{"formula": "AgCrO2 (silver chromium oxide)", "sg": "C2/m", "xc": "PBE+U", "net moment [μB/atom]": 0.00}
{"formula": "Ba2NiMoSe6 (barium nickel molybdenum selenide)", "sg": "Fm-3m", "case": "at p = 6 GPa", "xc": "GGA-PBE", "remark": "doubtful", "net moment [μB/atom]": 0.14}
{"formula": "α-BiFeO3", "case": "+3% biaxial strain parallel to (0001), zero out-of-plane strain", "expt.": "BiFeO3 (perovskite): saturation moment per atom = 0.01 μB (in a saturating field, 5 K, weak ferromagnetism of canted antiferromagnet, epitaxial film, SQUID magnetometry)", "xc": "MS2", "net moment [μB/atom]": 0.00}
{"formula": "LiCrGe3O8", "sg": "Pc", "xc": "PBE+U", "net moment [μB/atom]": 0.23}